Crystal & Symmetry & Theory & Remark & Formation energy [eV per atom] \\
\hline
SnWS₂Se₂ & P2/m, No. 10 & MS2 & doubtful: it includes the strain energy of another functional's geometry & -0.3 \\
Sr₄As₂O & I4/mmm, No. 139 & SevenNet-0 (machine-learned potential) & - & -1.6 \\
BaAg₂ZrTe₄ & Cmm2, No. 35 & AM05 & doubtful: it includes the strain energy of another functional's geometry & -0.7 \\
YSc₂AlN₄ & Cm, No. 8 & LDA & doubtful: it includes the strain energy of another functional's geometry & -2.0 \\
Cd2ZnSTe2 & P3m1 & PET-OMat-S (machine-learned potential) & - & -0.4 \\
CrMoN2 & Pmm2 & PBE & - & -0.4 \\
TiNbMo₂ & P2/m, No. 10 & PET-OMAD-S (machine-learned potential) & - & -0.1 \\
GaAlBN₃ & P3m1, No. 156 & PET-OMAD-S (machine-learned potential) & - & -0.8 \\